When H in an interstitial position paired with a Mg substitutional on Hf in m-HfO<sub>2</sub> (net spin 1 μB at charge 0 and 0 μB at charge -1) is calculated with HISS (remark: one charge is never the lowest (negative U); the host also self-traps holes; such values missed their lab check), the vertical photoionization energy (hole release from charge 0) is 2.95 eV.